First-principles data

| crystal | space group | system | functional | remark | result |
|---|---|---|---|---|---|
| CsRb4I5 (cesium rubidium iodide) | R-3m, no. 166 | Sr-for-Rb substitution (site 2 of 2), sublattice concentration 1/12 | r2SCAN | doubtful: the moment doesn't fit the electron count, so bands are partly filled on this k-mesh | total spin magnetic moment of the cell 0.555 μ_B; largest local spin magnetic moment μ_spin 0.030 μ_B |
| ε-InSe | P-6m2, no. 187 | Au-for-In substitution (site 2 of 2), sublattice concentration 1/16 | LDA | - | computed HOMO-LUMO gap 0.000 eV |